Compound & Space group & Theory & Result \\
\hline
Er2Be2SiO7 & P-421m & r²SCANh, of the electrons alone, at long wavelengths & birefringence Δn 0.035; refractive index n 1.813 \\
Ti5Al2C2N & R-3m & DFT-r2SCAN & heat of formation -1.04 eV/atom \\
GaCd$_2$AgSe$_2$S$_2$ & Cm & phonons at Γ and the response to a field (r²SCAN+rVV10) & ε$_{static}$ as supplied to AMSET 10.8; effective polar optical phonon energy 25 meV \\
In$_2$Lu$_2$Ba$_3$O$_9$ & R32 & r²SCAN, of the electrons alone, at long wavelengths & birefringence Δn 0.039; refractive index n 2.051 \\
Ir$_2$ZrHf & Cmcm & DFT-r2SCAN & compression modulus 208 GPa \\
GeTeS & P2$_1$/c & r²SCAN+D4 & V/N 30.3 Å^3/atom \\
Mg$_5$Na$_2$Si$_4$O$_{14}$ & P$\bar{1}$ & r²SCAN+U & magnetic moment 0.00 μB per atom \\
LiRbSe & P4/nmm & r²SCAN+rVV10 & compression modulus 26 GPa \\
Ta3Nb & Fm-3m & r²SCAN+rVV10 & ħω_p,a 8.82 eV; plasma energy along the b direction 8.82 eV; plasma frequency along the c axis 8.82 eV; maximum directional plasma frequency ω$_p$,max 8.82 eV \\
magnesium tetraboride(210) & Pnma & r²SCAN+rVV10 & VBM depth below vacuum 4.37 eV \\
hexagonal Pd$_2$Ge & - & DFT-r2SCAN & photon-energy span of the hyperbolic band 0.00 eV; C* value in CIELAB colour space 5; CIELAB lightness 80.7; a* -5; colour coordinate b* 3; lowest plasma energy E$_p$ over electric-field directions 4.56 eV \\
MoHfN$_2$ & P6$_3$/mmc & DFT-r2SCAN & crystallographic density D$_x$ 11.51 g cm⁻³; ΔE vs. competing phases 401 meV/atom; atomisation energy per atom 6.27 eV/atom; DOS at the Fermi level 0.73 per eV per atom \\